DFT results

[DFT-PBEsol] VAu5 (space group P4/mmm) (remark: not the ground state; doubtful): bulk modulus B = 180 GPa
[DFT-PBEsol] scandium aluminum nitride (Sc2AlN3) (space group C2/c): V/N = 10 Å³ per atom
[DFT-PBEsol] Cu3Si (space group P63/mmc): phonon-limited basal-plane resistivity at 300 K = 6.443 uOhm cm, ρ_c (phonon-limited, 300 K) = 5.584 uOhm cm, electron-phonon interaction constant lambda = 0.272, electron mean free path at 300 K = 14.67 nm; vs expt.: Cu3Si (phase not stated): resistivity 53 μΩ cm (film, 293 K)
[DFT-r2SCAN] Ba2CuAu (space group P63/mmc), +1.5% uniaxial strain along [1-100], other dimensions held: near-Fermi-level density of states (DOS, window half-width ≈ 0.2 eV) = 0.647 states/eV per atom, total energy per atom referenced to zero strain = 1.199 meV per atom, uniaxial stress (+ tensile, − compressive) = 0.672 GPa
[DFT-PBEsol] MgYPdCu intermetallic (space group F-43m): V/N = 18 Å³ per atom
[r2SCAN+rVV10] ordered MoS0.5SeTe0.5 (space group P3m1), at the lattice parameters of Sn2SSe2Te (remark: without LO-TO splitting): highest Γ-point phonon frequency = 230 cm^-1
[DFT-r2SCAN] Li2CdSiSeSTe2 (space group Cm): V/N = 26 Å³ per atom
[r2SCAN+rVV10] gallium niobium oxide (GaNbO4) (space group I4_1md): E_form = -2.6 eV per atom
[PET-OMAD-S (machine-learned potential)] gold tin lead antimonide (Au4SnPbSb4) (space group C2/m): V/N = 24 Å³ per atom
[DFT (LDA)] Ta2WPtSe8 (space group P3m1) (remark: doubtful: it includes the strain energy of another functional's geometry): E_form = -0.5 eV per atom
[DFT-HSE06] Lu2O2Te (space group P-3m1): computed energy band gap = 1.0 eV
[SevenNet-0 (machine-learned potential)] PdGaO2 (space group R-3m): bulk modulus B = 170 GPa
[DFT-PBEsol] white tin (Sn), uniaxially strained by -1% along [001]: min. optical phonon freq. at Γ (imag. as negative) = 41.82 cm^-1
[DFT (LDA)] Ti2IrAl2 intermetallic (space group P-1): near-Fermi-level density of states (DOS, window half-width ≈ 0.4 eV) = 0.769 states/eV per atom
[DFT-r2SCAN] beryllium cadmium mercury telluride (BeCdHgTe3) (space group P3m1): E_form = -0.3 eV per atom
[DFT-HSE06] CdHg2Zn2O5 (space group R3m): average electron effective mass = 0.11 m₀
[SevenNet-0 (machine-learned potential)] Nb2Ti3Ir intermetallic (space group R-3m): E_form = -0.3 eV per atom
[r2SCAN+D3(BJ)] HfTaSnSe6 (space group P3m1): min. optical phonon freq. at Γ (imag. as negative) = 18.04 cm^-1
[DFT-HSE06] LuSb2O4Cl (space group P4/mmm): computed energy band gap = 1.7 eV
[DFT-r2SCAN] zinc hafnium oxide (Zn2HfO4) (space group Imma): min. optical phonon freq. at Γ (imag. as negative) = 47.44 cm^-1
[PET-OMat-S (machine-learned potential)] tin silicide (Sn3Si11) (space group I-4m2): C44 = 54.77 GPa, VRH Poisson's ratio = 0.247, Vickers hardness (empirical model) = 6.596 GPa, isotropic aggregate V_P = 6.195 km/s, transverse acoustic velocity v_T in polycrystalline form = 3.592 km/s, elastic Debye temperature θ_D = 415.5 K
[DFT-r2SCAN] calcium nickel nitride (CaNiN) (space group P4_2/mmc) (remark: doubtful: two programs disagree under PBEsol): Drude plasma energy ħω_p along the c axis = 0.810 eV, ρλ along the c-axis = 345.9 10⁻¹⁶ Ω m²
[DFT-PBEsol] LaIrSiP (space group P4/nmm): V/N = 19 Å³ per atom
[r2SCAN+SOC] ordered Ba0.5Ca0.5AgAs (space group P-3m1), -2% (11-20) biaxial strain: total energy per atom referenced to zero strain = 6.970 meV per atom, average of the two in-plane principal stresses (tension taken as positive) = -2.334 GPa